Calculated properties

Calculations on Cs3RbOCl2 (Immm) with AM05 (remark: without LO-TO splitting) yield an ω_max(Γ) of 212 cm-1.

With HSE12s, we obtain for NRu₂Zr (P4/nmm, no. 129) (remark: doubtful; without LO-TO splitting) an ω_max(Γ) of 634 cm-1.